First-principles data

- CaMg2CdSe4 in No. 69: DFT (LDA) (remark: doubtful: it includes the strain energy of another functional's geometry) formation energy -1.30 eV per atom
- La4Sc3InO12 in P-1: DFT (r2SCAN) formation energy -3.63 eV per atom
- Ru2BC3 in No. 42: hybrid DFT (HSE06) formation energy 0.39 eV per atom
- Fe2P2N3Br3 in P1: DFT (r2SCAN) (remark: doubtful: it includes the strain energy of another functional's geometry) formation energy -0.16 eV per atom
- Hf2TiNiSi4 in No. 25: DFT (r2SCAN) formation energy -0.43 eV per atom
- TaMoIr2Co4 in Cmmm: PET-OMat-S (machine-learned potential) formation energy -0.25 eV per atom
- NbMoS4 in No. 164: DFT (r2SCAN) (remark: doubtful: it includes the strain energy of another functional's geometry) formation energy -1.05 eV per atom
- AgCuIn2 in No. 187: DFT (PBEsol) formation energy 0.09 eV per atom
- 1T-MnTe2 in P-3m1: DFT (LDA) formation energy -0.12 eV per atom; vs measured: MnTe2 (Pa-3): formation enthalpy -125.6 kJ/mol
- La2NiGaO6 in C2/m, spins ferromagnetic: DFT (PBEsol) formation energy -2.51 eV per atom
- ScPtAgAl in No. 216: hybrid DFT (HSE06) formation energy -0.84 eV per atom
- Ge3S5Se in No. 146: rev-vdW-DF2 formation energy -0.29 eV per atom
- FeNi4 in No. 87: MACE-MPA-0 (machine-learned potential) formation energy -0.06 eV per atom
- K2MgH4 in No. 139: DFT (LDA) formation energy -0.40 eV per atom
- Nb2HfTaC2N2 in C2/m: SevenNet-0 (machine-learned potential) formation energy -0.97 eV per atom
- Sc5YN6 in No. 123: DFT (LDA) (remark: doubtful: it includes the strain energy of another functional's geometry) formation energy -2.48 eV per atom